DFT results

tetragonal RhCaSb2 (space group P4/nmm), (100) facet, 8.6 Å film
functional: HSE
remark: doubtful
density of states within about 0.2 eV of the Fermi level: 0.185 states/eV per atom